Computed values

formula, symmetry, system, functional, mixing energy [meV/atom], interaction parameter Ω [eV per shared site], density ρ [g/cm3], departure of the cell volume from Vegard's law (positive if larger) [%]
CdSn0.75Ge0.25As2, I-42d, random alloy, r²SCAN+rVV10, 4.3, 0.091, 5.64, 0.0